Q: What does DFT (r2SCAN) give for the (111) surface of Pd2ZrIn in Fm-3m (ending in half a plane of In over Pd)?
A: The change in distance of the outermost In atoms from the slab midplane on relaxation is -0.17 Å.

Q: What does DFT (r2SCAN) give for a (11-1)-oriented AsCd2Ge2P3 surface in C2 (CdP termination above Ge, from the bulk band edges)?
A: The ionization energy is 5.19 eV.

Task: estimate the r²SCAN with HSE06 band edges result for Al_{Mg} in geikielite (magnesium titanate) in R-3 (in the growth regime where the defect forms most readily) (remark: further charges may be stable).
Answer: formation energy ΔEf with the Fermi level at the center of the bandgap -1.12 eV

Task: estimate the DFT (r2SCAN) result for CaCuO7P2 in P2_1/c.
Answer: E_f -2.42 eV/atom

Task: estimate the r²SCAN with HSE06 band edges result for N on Bi's site in Hf3Ni4Bi4 in I-42m (site 4c at 0 0.5 0) (remark: further charges may be stable).
Answer: (1−/2−) CTL above the VBM 0.17 eV and (1−/2−) CTL below the CBM 0.39 eV

Task: estimate the hybrid DFT (HSE06) result for a (11-1)-oriented Nb2O7Sn2 surface in C2/m (2 O termination above SnNb, from the bulk band edges).
Answer: ionization energy 7.24 eV

Task: estimate the r²SCAN with HSE06 band edges result for F_{O} in Cu2InO4Sc in P-3m1 (Wyckoff position 2d (1/3, 2/3, 0.09)) (remark: further charges may be stable).
Answer: (1+/0) CTL above the VBM 2.04 eV and (1+/0) CTL below the CBM 0.07 eV

Q: What does r²SCAN with HSE06 band edges give for interstitial O in In3AlO6 in R-3 (remark: further charges may be stable)?
A: The 300 K emission peak width (FWHM) for capture of a CBM electron by the +1 charge state is 0.67 eV.

Task: estimate the r²SCAN+rVV10 result for a randomly mixed alloy of In0.5Y0.5Te in Fm-3m.
Answer: E_f -1.07 eV/atom

Task: estimate the r²SCAN with HSE06 band edges result for La on Sr's site in Sr2GeO4 in P21/c (site 4e at 0.02 0.0 0.3).
Answer: number of unpaired electrons (q = +1) 0.00, number of unpaired electrons (q = 0) 1 and number of unpaired electrons (q = -1) 0.00

Task: estimate the hybrid DFT (HSE06) result for Cl_{O} in F2NaO2V in P2_1 (Wyckoff position 2a (0.22, 0.04, 0.56)) (remark: further charges may be stable).
Answer: (1+/0) CTL above the VBM 2.13 eV and (1+/0) CTL below the CBM 1.73 eV

Task: estimate the hybrid DFT (HSE06) result for the (001) surface of CaBi2O4 in C2/m (ending in O over Bi, from the bulk band edges).
Answer: ionization energy 6.27 eV